Calculated properties

Within r²SCAN+rVV10, C<sub>10</sub>H<sub>14</sub>N<sub>4</sub>NiO<sub>10</sub> [#2] (at 6 GPa) is found to have an electron band mass of 3.79 m_0.
Within DFT (PBEsol), Sn<sub>4</sub>Pd<sub>3</sub>Co [#164] is found to have a bulk modulus B of 127 GPa.
ordered Hf<sub>0.25</sub>Ti<sub>0.75</sub>Ge [#47] (+3.38% shear strain between [100] and [010]) was studied in LAK, where its density of states N(E) averaged over approximately E<sub>F</sub> ± 0.2 eV equals 0.437 states/eV per atom.
SbS<sub>2</sub> [#12] was studied in HSE06+D3, where its mean atomic volume equals 26.0 Å³ per atom.
ordered Zn<sub>0.5</sub>Hg<sub>0.5</sub>Se [#115] was studied in HSE06 hybrid DFT, where its calculated smallest valence-to-conduction band gap at the same k-point equals 0.887 eV.
Ga<sub>2</sub>Mn<sub>2</sub>Si [#164] (spins ferromagnetic) was studied in DFT (PBEsol), where its mean atomic volume equals 13.9 Å³ per atom.
PF3 [Ama2] (-1.5% biaxial strain in the (100) plane) was studied in PBEsol+D3, where its electron band mass equals 1.68 m_0.
VTlF<sub>8</sub> [#38] (+1% uniaxial strain along [001]) was studied in HSE06 hybrid DFT, where its calculated smallest valence-to-conduction band gap at the same k-point equals 4.187 eV, its strain energy per atom equals 0.062 meV/atom and its σ (uniaxial, tension positive) equals 0.297 GPa.